Simulation summary

MnAu2Sn (Fm-3m)
functional: PET-OMat-S (machine-learned potential)
elastic modulus C11: 91.11 GPa
elastic modulus C12: 91.22 GPa
elastic modulus C44: 20.46 GPa